Computed values

A neutral rhodium-site vacancy in rhombohedral RhPt (R-3m) (32-atom cell, Rh-rich) was studied in PBEsol, where its defect formation enthalpy ΔHf equals 1.47 eV.